HSE run on L10 NiFe in #123 (remark: doubtful: the result may have an error that comes from the set-up or the analysis) finished: stiffness matrix element C11 = 1.95 GPa, stiffness matrix element C12 = 336.2 GPa, stiffness matrix element C13 = 235.4 GPa, stiffness matrix element C33 = 202.7 GPa, stiffness matrix element C44 = -56.70 GPa